As measured, Cu (Fm-3m) has a mean surface energy of 1.67 J/m² (near melting point).
Q: What does GGA-PBEsol give for the (10-11) surface plane of 9R copper (film thickness 10.8 Å)?
A: The surface energy per unit area is 1.7 J/m^2.

Task: estimate the GGA-PBEsol result for the (100) surface plane of Zn3Cd2S4Se [Imm2, no. 44] (film thickness 5.9 Å).
Answer: surface energy per unit area 0.5 J/m^2

Q: What does GGA-PBEsol give for the (100) surface plane of CuWTi [P4/nmm, no. 129] (film thickness 7.8 Å)?
A: The surface energy per unit area is 3.0 J/m^2.

Task: estimate the EAM (force field) result for the (11-20) surface of Co2AgAl [P3m1] (5.4 Å film).
Answer: surface energy per unit area 1.4 J/m^2

Q: What does GGA-PBEsol give for the (010) surface plane of Cu5Sc6Mg [Cmmm, no. 65] (film thickness 20.8 Å)?
A: The surface energy per unit area is 1.4 J/m^2.

Task: estimate the PET-OMat-S (machine-learned potential) result for the (100) surface of FeIr2Rh [I4/mmm] (3.8 Å film).
Answer: surface energy per unit area 2.7 J/m^2

Q: What does r²SCAN+D4 give for the (001) surface of Fr5HF4 [I4/m] (9.2 Å film)?
A: The surface energy per unit area is 0.2 J/m^2.

Q: What does r2SCAN meta-GGA give for the (110) surface of BaPdO3 [C2/m] (9.7 Å film)?
A: The surface energy per unit area is 0.5 J/m^2.